Q: What does PET-OMat-S (machine-learned potential) give for a (110) slab of CoMo4Nb5 in P4/mmm (9.0 Å film)?
A: The surface energy is 2.40 J/m².

Q: What does MACE-MPA-0 (machine-learned potential) give for a (10-10) slab of Mo6Nb in R-3 (3.4 Å film)?
A: The surface energy is 2.73 J/m².

Task: estimate the EAM (force field) result for a (100) slab of Ni5Pd2Pt2 in C2/m (10.4 Å film).
Answer: surface energy 1.92 J/m²

Q: What does DFT-PBEsol give for the (100) surface of RbCl3 in P-1 (22.0 Å film) (remark: doubtful: the cell may not be fully relaxed)?
A: The surface energy is 0.07 J/m².

Q: What does DFT-PBEsol give for a (110) slab of β-PbO2 (14.1 Å film)?
A: The surface energy is 0.71 J/m².

Q: What does DFT-PBEsol give for a (110) slab of Ir5MoTi4 in P4/mmm (8.1 Å film)?
A: The surface energy is 2.72 J/m².

Task: estimate the GAM result for a (010) slab of MoWGeSi3 in Cmcm (7.9 Å film) (remark: doubtful: it includes the strain energy of another functional's geometry).
Answer: surface energy 2.92 J/m²

Q: What does HSE03 give for a (001) slab of Al2CuPd6 in Fmmm (6.1 Å film) (remark: doubtful: it includes the strain energy of another functional's geometry)?
A: The surface energy is 1.56 J/m².

Q: What does vdW-DF3-opt1 give for the (100) surface of MgSeO4 in I-4 (8.1 Å film) (remark: doubtful: it includes the strain energy of another functional's geometry)?
A: The surface energy is 0.32 J/m².

Task: estimate the PET-MAD-S 1.6 (machine-learned potential) result for a (001) slab of RhMoTi3 in Cmcm (8.8 Å film).
Answer: surface energy 2.50 J/m²

Q: What does DFT (LDA) give for a (10-10) slab of InRh2Ba in R-3m (5.3 Å film)?
A: The surface energy is 1.01 J/m².

Q: What does DFT-PBEsol give for a (100) slab of Al2Zn2Sr in I4/mmm (4.2 Å film)?
A: The surface energy is 1.08 J/m².

Q: What does DFT (LDA) give for a (110) slab of In3AuTi4 in P4/mmm (8.3 Å film) (remark: doubtful: it includes the strain energy of another functional's geometry)?
A: The surface energy is 1.72 J/m².

Task: estimate the DFT-HSE06 result for a (010) slab of YCaO2Cl in C2/m (5.9 Å film).
Answer: surface energy 0.78 J/m²

Q: What does DFT-r2SCAN give for the (100) surface of YNbSi in I4/mmm (7.9 Å film)?
A: The surface energy is 1.87 J/m².

Task: estimate the DFT-PBEsol result for a (100) slab of In2Ir in I4/mcm (12.8 Å film).
Answer: surface energy 1.26 J/m²

Q: What does DFT (LDA) give for the (110) surface of TiCrMnAl in F-43m (6.3 Å film) (remark: doubtful: it includes the strain energy of another functional's geometry)?
A: The surface energy is 2.73 J/m².

Task: estimate the DFT-r2SCAN result for the (100) surface of CuBiSF2 in Cmcm (7.7 Å film).
Answer: surface energy 0.28 J/m²

Q: What does PET-OMAD-S (machine-learned potential) give for a (101) slab of Au2PtMg3 in P4/mmm (9.1 Å film)?
A: The surface energy is 1.26 J/m².

Q: What does DFT-HSE06 give for a (101) slab of La2SbO2 in I4/mmm (7.7 Å film) (remark: doubtful: it includes the strain energy of another functional's geometry)?
A: The surface energy is 0.68 J/m².

Task: estimate the DFT-HSE06 result for a (110) slab of CaSr3S4 in P4/mmm (8.8 Å film).
Answer: surface energy 0.40 J/m²

Q: What does DFT-PBEsol give for a (11-20) slab of Cu3Co4 in R-3m (4.9 Å film)?
A: The surface energy is 2.49 J/m².

Q: What does HSE03 give for the (110) surface of IrGe in Pnma (4.5 Å film) (remark: doubtful: it includes the strain energy of another functional's geometry)?
A: The surface energy is 1.90 J/m².

Q: What does DFT-HSE06 give for a (110) slab of Zr3GeO in Cmcm (13.4 Å film) (remark: doubtful: it includes the strain energy of another functional's geometry)?
A: The surface energy is 1.94 J/m².